Simulation summary

single Cu atom adsorbed on the H-passivated Si(100)-2×1 surface with one H per dimer atom, unreacted with the surface / rev-vdW-DF2 (remark: the same calculation in r2SCAN+rVV10 missed its lab check; an atom lies within the surface) / binding energy against the free atom (positive if bound) 1.79 eV